amorphous InGaZnO4 of low density (5.24 g/cm³), In atom (bonded to 5 O; 2.85 Å from the defect) at interstitial H (charge -1; as H on metal; nearest metals In at 1.8 Å, In at 2.9 Å, Zn at 3.3 Å, In at 3.4 Å and Zn at 3.5 Å) by LAK on r²SCAN geometries (remark: such values missed their lab check, which had only other elements; a learned potential made the glass; usually not the lowest form at this charge) -> quadrupole coupling C_Q of ¹¹⁵In 292 MHz